Computed values

stibioclaudetite (SbAsO3); HSE06+D3; magnetization M: 0.0 Bohr magnetons per atom
Au18Al17PS36 in No. 164; B3LYP; formation energy: -0.9 eV per atom
SnTe in No. 198; r²SCAN+rVV10; formation energy: -0.2 eV per atom [observed: SnTe (NaCl structure (B1), Fm-3m): formation enthalpy = -61.2 kJ/mol, or -0.317 eV/atom (298 K)]
V4Zn2C3(0001) surface in No. 164; r2SCAN; γ_surf: 0.9 J m-2
Ag8Hg3Sn4TcTe8Se8 in C2; r²SCAN+rVV10; calculated energy band gap: 0.0 eV
MgHfGe3O9 in P-1, (10-3) surface; r2SCAN; γ_surf: 1.1 J m-2
ScTaN in P4/nmm; r2SCAN; atomic volume: 14 Å³/atom
WTeO6 in No. 14; r²SCAN+U; formation energy: -1.6 eV per atom
Sr2SnSe4(001) surface in No. 40; r²SCAN+rVV10; γ_surf: 0.5 J m-2
GaF in No. 57; r2SCAN; formation energy: -1.6 eV per atom
BiAuCl4 in No. 91; HSE06; calculated minimum direct band gap: 3.62 eV; calculated E_g (with SOC): 2.59 eV
RbPb2IBr4 in No. 140; vdW-DF3-opt2; crystal density: 5.87 g/cm3; energy relative to competing phases: 34 meV atom⁻¹